Computed values

Crystal  Space group  Case  Method  Remark  Result
VMoS3Se  P3m1  -  rVV10  -  density of states within about 0.4 eV of the Fermi level 0.278 states/eV per atom; spin polarisation near the Fermi level -36.21 %; shear modulus (Hill average) 30.00 GPa; Young's modulus (Hill average) 75.69 GPa; elastic constant C11 177.7 GPa; elastic constant C12 49.28 GPa
Ti3V3MoNi  R-3  -  HSE06  -  density of states within about 0.4 eV of the Fermi level 0.761 states/eV per atom
HfTa2SnSe8  P2/m  -  r2SCAN  -  density of states within about 0.4 eV of the Fermi level 0.213 states/eV per atom
NpB2Ge  R-3m  -  HISS  -  density of states within about 0.4 eV of the Fermi level 0.248 states/eV per atom; spin polarisation near the Fermi level 9.28 %; largest spin moment on one atom 3.562 μB
MnSnNi6  P4/mmm  -  WC  -  density of states within about 0.4 eV of the Fermi level 0.985 states/eV per atom; spin polarisation near the Fermi level 5.44 %; largest spin moment on one atom 3.173 μB
Nb3VAs4Te4  C2  external pressure of 6 GPa  PBEsol  -  density of states within about 0.4 eV of the Fermi level 0.732 states/eV per atom; largest spin moment on one atom 0.000 μB
ZrTiVN3  P-3m1  P-3m1 ordering, 0% unlike pairs  r2SCAN  -  density of states within about 0.4 eV of the Fermi level 0.570 states/eV per atom; energy relative to the P3m1 order 7.430 meV/atom
Zr4Co7Ge6  Im-3m  -  r2SCAN  -  density of states within about 0.4 eV of the Fermi level 0.525 states/eV per atom
VNi3Se4  P-43m  -  SG4  -  density of states within about 0.4 eV of the Fermi level 0.858 states/eV per atom
Mo2CoPtAl8  R3  ε_biax = -4.5% in the (10-10) plane, all other strains zero  vdW-DF-cx  -  density of states within about 0.4 eV of the Fermi level 0.350 states/eV per atom
Si9C7  R3m  external pressure of 2 GPa  BEEF-vdW  doubtful  density of states within about 0.4 eV of the Fermi level 0.234 states/eV per atom
Ga5Te6  C2/m  -  r2SCAN-L  -  density of states within about 0.4 eV of the Fermi level 0.318 states/eV per atom
YNiS3  Pnma  -  PBEsol  -  density of states within about 0.4 eV of the Fermi level 0.460 states/eV per atom
Sc9Pd11  I4/m  external pressure of 4 GPa  r2SCAN  -  density of states within about 0.4 eV of the Fermi level 0.590 states/eV per atom
PuTl3  Pm-3m  -  PBEsol+SOC  -  density of states within about 0.4 eV of the Fermi level 1.499 states/eV per atom; largest spin moment on one atom 5.055 μB; largest orbital moment on one atom, in size 2.527 μB
V2CrMo3Mn6  I4mm  -  PBEsol  -  density of states within about 0.4 eV of the Fermi level 1.085 states/eV per atom
ScPdGa  Pnma  -  r2SCAN  -  density of states within about 0.4 eV of the Fermi level 0.491 states/eV per atom
UTcC2  Pnma  +4.5% [001]/[100] shear strain  revTPSS  -  density of states within about 0.4 eV of the Fermi level 1.168 states/eV per atom
W5CoRu5Pt  Imm2  -  LDA  -  density of states within about 0.4 eV of the Fermi level 0.874 states/eV per atom
CrCoPt6  P4mm  +2% biaxial strain in the (001) plane, other dimensions held  HSEsol  -  density of states within about 0.4 eV of the Fermi level 0.620 states/eV per atom; largest spin moment on one atom 3.495 μB
Zn2SnPbAs2Sb2  P1  -  vdW-DF3-opt2  -  density of states within about 0.4 eV of the Fermi level 0.190 states/eV per atom
CMn2  C2/m  spin spiral with a rotation angle of 90°  PBEsol  -  density of states within about 0.4 eV of the Fermi level 1.060 states/eV per atom; largest spin moment on one atom 1.328 μB; energy relative to the parallel start 41.13 meV per Mn atom
TiAlCu3  R3m  R3m order with 57% unlike pairs  BEEF-vdW  -  density of states within about 0.4 eV of the Fermi level 0.687 states/eV per atom; spin polarisation near the Fermi level 10.28 %; largest spin moment on one atom 0.209 μB
Zr8Au2GaPd  P422  -  r2SCAN  -  density of states within about 0.4 eV of the Fermi level 1.155 states/eV per atom